{"formula": "Ba2ZrNbO6", "sg": "Fm-3m", "xc": "DFT (r2SCAN)", "average volume per atom [Å^3/atom]": 14}
{"formula": "cubic TiSi₅N₈", "sg": "F4̄3m", "xc": "hybrid DFT (HSE06)", "calculated bandgap [eV]": 4.6}
{"formula": "rhombohedral RuVO₃", "sg": "R32", "xc": "DFT-PBEsol", "formation enthalpy [eV atom⁻¹]": -1.6}
{"formula": "trigonal PdK₂C₂", "sg": "P3̄m1", "xc": "DFT (LDA)", "electron band mass [mₑ]": 0.37}
{"formula": "trigonal Hf₂As₂S", "sg": "P3̄m1", "xc": "PET-OMAD-S+D3(BJ) (machine-learned potential)", "remark": "doubtful: it relaxed to a cell whose proportions differ from the given one's by over 8%", "formation enthalpy [eV atom⁻¹]": -0.9}
{"formula": "trigonal SnW₂TaSe₃S₅", "sg": "P3m1", "case": "biaxially strained by +1.6% in the (0001) plane", "xc": "PBE+D3(BJ)", "remark": "doubtful: the result may owe much to the strain of another method's geometry", "DOS within ~0.4 eV of E_F [states/eV per atom]": 0.314}
{"formula": "TaNbV2O10", "sg": "Pm", "case": "-2.4% biaxial strain in the (100) plane", "xc": "DFT-PBEsol", "remark": "without LO-TO splitting", "maximum zone-center phonon frequency (no LO-TO splitting) [cm^-1]": 1023}
{"formula": "chalcopyrite ZnGeAs₂", "case": "biaxially strained by +1.5% in the (001) plane", "xc": "DFT (r2SCAN)", "calculated bandgap [eV]": 0.4, "experiment": "unstrained ZnGeAs2 (I-42d): band gap 1.15 eV"}
{"formula": "trigonal ZrS₂", "sg": "P3̄m1", "xc": "DFT (LDA)", "average volume per atom [Å^3/atom]": 21}
{"formula": "TiMoN2O2", "sg": "C2/m", "case": "+1% biaxial strain in the (010) plane", "xc": "DFT-PBE", "average volume per atom [Å^3/atom]": 13}
{"formula": "wurtzite AlP", "xc": "TASK", "harmonic average of the effective mass of holes over crystal directions [mₑ]": 0.512}
{"formula": "monoclinic Al₄SbPAs₂", "sg": "Pm", "case": "under biaxial strain of -3% in the (001) plane, other dimensions fixed", "xc": "GFN1-xTB (tight binding)", "remark": "without LO-TO splitting", "maximum zone-center phonon frequency (no LO-TO splitting) [cm^-1]": 469}